At the PBEsol level, the band of the symmetric C-H stretch of CH3 bonded to N (2 modes per cell) at the reacting site before the step O-H* + (O)2Hf(C5H5)(NMe2)* → (O)3Hf(C5H5)* + HNMe2 (earlier: HfCp(NMe2)3 binds at O-H and loses NMe2 as HNMe2, then the grafted group loses NMe2 as HNMe2 to another O-H) on amorphous SiO₂ with 4.1 OH/nm² (A_cell = 1.5 nm²) (remark: one small patch, and a learned potential made the glass) shows a d_avg of the bonds involved in the stretching mode of 1.110 angstrom.

At the rev-vdW-DF2 level, the band of the symmetric N-H stretch of weakly hydrogen-bonded NH2 bonded to Si (one mode per cell) at the reacting site after the step N-HfCl3* + N2H4 → N-HfCl2(NHNH2)* + HCl (earlier: HfCl4 binds at N-H and loses Cl as HCl) on β-Si₃N₄(0001) with 6.0 NH₂/nm² and 6.0 NH/nm² (A_cell = 1.5 nm²) (remark: the product may have lower forms) shows a d_avg of the bonds involved in the stretching mode of 1.020 angstrom.